Computed values

Ag₃Ca₃AsP₂ [P-6] by hybrid DFT (HSE06) (remark: doubtful: it includes the strain energy of another functional's geometry) -> CaAgAs–CaAgP mixing energy (P-62m endmembers as reference) 4.952 meV/atom